According to GW (G₀W₀@PBEsol), Ta<sub>3</sub>NbO<sub>10</sub> [P1] (ε_[100] = -1.5%, uniaxial) has a theoretical band-gap energy of 4.33 eV. At the DFT-PBEsol level, rock-salt YN [Fm-3m] (+0.8% (110) biaxial strain) shows a minimum optical phonon frequency ω<sub>min</sub> at the Γ point (imaginary modes negative) of 158.6 1/cm. At the DFT-HSE06 level, MnFeRhGe [F-43m] (remark: doubtful: it includes the strain energy of another functional's geometry) shows a heat of formation of -0.15 eV per atom. According to DFT-r2SCAN, Pb3TeSeI2 [Cm] has a volume of 38.8 Å³ per atom.